Calculated properties

* monoclinic HfO2 (space group P21/c), Os on Hf's site, net spin 1 μB at charge -3 and 0 μB at charge -4, in a metastable form at charge -3: DD-r²SCAN (remark: one charge is never the lowest (negative U); the host also self-traps holes; such values missed their lab check) photon energy of vertical emission on hole capture at charge -4, if radiative 3.86 eV, vertical valence-band-to-defect transition energy, initial charge -3 5.81 eV
* β-silicon nitride (space group P6_3/m, No. 176), point defect Ge(N), on the N site with 3 Si neighbours at a mean 1.73 Å, net spin 1 μB at charge 0 and 0 μB at charge -1, in a metastable form at charge -1: HISS (remark: one charge is never the lowest (negative U); such values missed their lab check) photon energy of vertical emission on electron capture at charge 0, if radiative 1.07 eV, vertical absorption energy for exciting an electron from the defect at charge -1 to the conduction band 2.57 eV, photon energy of vertical emission on hole capture at charge -1, if radiative 4.05 eV, vertical valence-band-to-defect transition energy, initial charge 0 5.56 eV